Calculated properties

r2SCAN+U+rVV10 run on ferric oxychloride [Pmmn] finished: elastic constant C33 = 33.7 GPa, elastic constant C44 = 13.3 GPa, elastic constant C66 = 58.2 GPa